DFT results

Compound & Symmetry & Case & Functional & Remark & Result \\
\hline
PbBaS$_2$ & Pm & - & HSE & - & theoretical direct band gap 1.811 eV \\
CsCl-type RuSi & Pm-3m & +3.38% shear strain between [110] and [001] & GW (G0W0@PBEsol) & - & density of states within about 0.2 eV of the Fermi energy 0.131 states/eV per atom \\
MoTi$_3$ & Amm2 & - & GGA-PBEsol & - & volume per atom 16.1 A^3/atom \\
YMg$_2$Si$_2$ & P4/mmm & +0.8% biaxial strain parallel to (001) & HSE & - & theoretical band gap 0.00 eV \\
A15 Cr$_3$Ge & - & -2% biaxial strain parallel to (001) & HSE & - & density of states within about 0.2 eV of the Fermi energy 0.528 states/eV per atom; elastic strain energy 17.88 meV atom⁻¹; average in-plane stress (tensile positive) -12.77 GPa \\
SnSi$_3$Ge$_4$ & P$\bar{4}$3m & - & PET-OMAD-S (machine-learned potential) & - & highest phonon frequency at q = 0 for the cell used in the calculation 378.3 cm^-1; mixing enthalpy with respect to F$\bar{4}$3m SiGe and F$\bar{4}$3m SnGe 33.86 meV atom⁻¹ \\
Bi$_2$Ca$_4$BaO$_2$ & Pmm2 & - & GGA-PBEsol & doubtful: the gap is so narrow that the bands may be inverted & directionally averaged hole effective mass (harmonic mean) 0.159 m₀ \\
V$_3$AlO$_6$ & R3 & - & SOGGA & not the ground state & volume per atom 9.5 A^3/atom \\
RbAgCdTe2 & I-4m2 & - & GGA-PBEsol & - & volume per atom 31.0 A^3/atom \\
In$_4$NAs$_3$ & Amm2 & -0.75% biaxial strain parallel to (001) & GGA-PBEsol & - & volume per atom 24.4 A^3/atom \\
Ag2HgSiSeTe3 & Cm & - & MACE-MPA-0 (machine-learned potential) & without LO-TO splitting & highest optical phonon frequency at Γ 323 cm^-1 \\
Bi$_4$S$_3$ & R$\bar{3}$m & - & HSE06+D3(BJ) & - & theoretical band gap 0.00 eV \\
ZnCd$_6$S$_2$Se$_5$ & R3m & - & r²SCAN & without LO-TO splitting & highest optical phonon frequency at Γ 291 cm^-1 \\
W$_2$B$_3$ & Imm2 & - & GGA-PBEsol & - & Debye temperature from elastic wave velocities 644.6 K \\
Zn2SeTe & P3m1 & at 2 GPa & HSE & - & volume per atom 25.2 A^3/atom \\
Mg2Pd & I4/mmm & on the lattice of Ti2Pd & r²SCAN & - & ρλ figure of merit for basal-plane transport 8.822 10⁻¹⁶ Ω m²; product of resistivity and electron mean free path along the c direction 12.71 10⁻¹⁶ Ω m² \\
Hf$_2$MgC & P6$_3$/mmc & - & MACE-MPA-0 (machine-learned potential) & - & E$_{form}$ -0.52 eV per atom \\
TaAsS & P21/c & - & HSE & - & E$_{form}$ -0.56 eV per atom \\
SnSb3 & R-3m & - & GGA-PBEsol & without LO-TO splitting & highest optical phonon frequency at Γ 131 cm^-1 \\
CuAlS$_2$ (copper aluminum disulfide) & P6$_3$/mmc & - & PET-OMat-S (machine-learned potential) & - & E$_{form}$ -0.72 eV per atom \\
AlCoIrTa & R3m & -2% biaxial strain parallel to (110) & HSE & - & maximum local spin moment 1.791 μ_B \\
Pt$_2$Ti$_2$GeSi & R3m & -2% biaxial strain parallel to (0001) & r²SCAN & - & strain perpendicular to the (0001) plane 1.571 % \\
AlB$_5$N$_6$ & R3 & - & r²SCAN & - & Hill-averaged shear modulus G$_H$ 280.6 GPa; isotropic Young's modulus in the Voigt–Reuss–Hill (VRH) scheme 660.5 GPa; C11 751.2 GPa; C12 178.8 GPa; C13 119.8 GPa \\
YMg$_2$As$_2$ & P$\bar{3}$m1 & - & MS-PBEl & - & E$_{form}$ -0.90 eV per atom \\